Crystal; Space group; Theory; C44 [GPa]; C55 [GPa]; C66 [GPa]
ErWC2; Pnma, #62; r²SCAN; 128; 145; 132